Simulation summary

The etch step (*NH)SiF2(CH3) + HF(g) + NH3(g) → *NH2 + NH3(g) + SiF3(CH3)(g) (HF breaking the last Si-N back bond, with NH3 as the proton's relay) on α-cristobalite SiO2(101) at a single-silanol coverage of 4.9 groups/nm² (cell area 1.63 nm²) was studied in r²SCAN+rVV10 (remark: not checked against measurements; a proton is already shared or passed in the adsorbed state), where its energy of co-adsorption of both molecules prior to reaction (exothermic negative) equals -1.75 eV.